[DFT (PBEsol)] MgHfZrAg in P4mm: heat of formation = -0.12 eV/atom
[PBE0] ordered GeS0.25Se0.75 in Pm, uniaxially strained by -2% along [010]: calculated smallest direct gap = 2.158 eV
[HSE06 hybrid DFT] Sc2STe2 in R-3m, under biaxial strain of +1.6% in the (0001) plane, other dimensions fixed: calculated smallest direct gap = 1.714 eV
[Tersoff (force field)] 4H-germanium, uniaxially strained by +2% along [0001]: energy relative to the unstrained structure = 4.265 meV/atom, σ_uniaxial (tensile > 0) = 2.994 GPa
[GW (G0W0 from HSE06)] chalcopyrite cadmium germanium diarsenide, external pressure of 2 GPa: calculated band gap = 0.83 eV; vs experimental value: CdGeAs2 (chalcopyrite, I-42d) at ambient pressure: band gap 0.55 eV
[r2SCAN meta-GGA] Y3Te2Se2 in C2/m: ⟨d⟩ from the Y site to its 6 NNs = 2.968 angstrom
[HSE06 hybrid DFT] ordered Zr0.75Ti0.25O2 in I-42m, (001) biaxial strain, ε = -0.8%: calculated smallest direct gap = 5.322 eV, hole eff. mass (directional harmonic avg.) = 1.575 m₀
[DFT (PBEsol)] Ni8Ir in I4/mmm (remark: without LO-TO splitting): highest-frequency Γ mode without LO–TO splitting = 287 cm^-1
[DFT-LDA] Ni2Au3Ca in P6/mmm: calculated band gap = 0.00 eV
[r²SCAN+D3(BJ)] RnF3 in P21/c: density ρ = 6.107 g/cm^3, mean nearest-neighbour distance = 2.061 angstrom, length of lattice vector a = 6.535 angstrom, unit cell dimension b = 7.348 angstrom, length of lattice vector c = 6.330 angstrom, angle between the a and c axes of the conventional cell = 93.31 deg
[r2SCAN meta-GGA] Cs5HF4 in C2/m (remark: doubtful): electron effective mass = 0.65 m₀
[DFT (PBEsol)] Zn4O3Se in I-42m: density ρ = 5.790 g/cm^3, mean nearest-neighbour distance = 2.042 angstrom, length of lattice vector a = 4.874 angstrom, length of lattice vector c = 9.379 angstrom, ⟨d⟩ from the Se site to its 4 NNs = 2.364 angstrom
[PET-MAD-S 1.6+D3(BJ) (machine-learned potential)] BiTeF in P63mc: K_0 = 32 GPa
[EV93] C12H16Cl4N2O6Pt in P-1, at 8 GPa: calculated smallest direct gap = 1.335 eV
[TASK] GaZn3Li4Ca2 in P-4m2 (remark: doubtful): electronic density of states near the Fermi level (within about 0.2 eV) = 0.428 states/eV per atom
[AM05] ordered ScAs0.5Sb0.5 in P4/mmm: heat of formation = -1.11 eV/atom
[r2SCAN meta-GGA] VGe in P213: ν_VRH = 0.297, isotropic aggregate V_P = 6.147 km/s, transverse elastic wave velocity in the polycrystal = 3.301 km/s, Debye characteristic temperature from elastic data = 453.2 K
[HSE06+D3] C6H3I3 in C2/c: density ρ = 3.119 g/cm^3, mean nearest-neighbour distance = 1.410 angstrom, length of lattice vector a = 10.40 angstrom, unit cell dimension b = 12.60 angstrom, length of lattice vector c = 7.408 angstrom, angle between the a and c axes of the conventional cell = 89.14 deg
[HSE06+D3(BJ)] C12H12F4CuN2 in P-1: calculated band gap = 3.24 eV
[MACE-MPA-0 (machine-learned potential)] Sn2InSb3 in Cm: lowest optical phonon frequency at Γ (imaginary shown as negative) = 14.22 cm^-1
[PBEsol0] LiH3N3C3S3Cl in R3m: calculated smallest direct gap = 3.868 eV
[r²SCAN+rVV10] PtSnTiTe6 in Cm, (010) biaxial strain, ε = -3.6%: d_max from Sn to its first coordination shell = 2.914 angstrom, lattice strain Δd/d_0 of the (010) planes = 1.809 %
[SevenNet-l3i5 (machine-learned potential)] Ta2WCo5Ni4 in Pmm2: heat of formation = -0.18 eV/atom
[r2SCAN meta-GGA] PdPt2Fe in Pmmm: electronic density of states near the Fermi level (within about 0.2 eV) = 0.664 states/eV per atom, mean magnitude of the group velocity on the Fermi surface = 4.625 10⁵ m/s, spin polarization P close to the Fermi level = -25.64 %, Voigt–Reuss–Hill shear modulus = 67.75 GPa, Young's modulus (Voigt–Reuss–Hill average) = 184.5 GPa, maximum site-projected spin moment = 3.459 μ_B